## hydroxylated monoclinic ZrO2(-111), with 4.5 bridging OH per nm², reaction O-H* + Zr(OtBu)4 → O-Zr(OtBu)3* + tBuOH (first ligand exchange), 1.33 nm² cell
r²SCAN+rVV10 results
remark: charges from the smooth valence density
Bader charge of the reacting H atom at the transition state: 0.65 e
Bader charge of the reacting Zr atom at the transition state: 2.67 e

## amorphous SiO2 with an areal OH density of 4.1 groups/nm², reaction O-H* + O-Cu(dmap)* → (O)2Cu* + Hdmap (later ligand exchange; following O-H* + Cu(dmap)2 → O-Cu(dmap)* + Hdmap; the grafted Cu is bonded to one O of the surface; dmap = 1-dimethylamino-2-propoxo), 1.45 nm² cell
r²SCAN+rVV10 results
remark: one patch of a glass that a learned potential made
Bader charge of the reacting H atom at the transition state: 0.66 e
Bader charge of the reacting Cu atom at the transition state: 1.14 e
Bader charge of the reacting N atom at the transition state: -1.04 e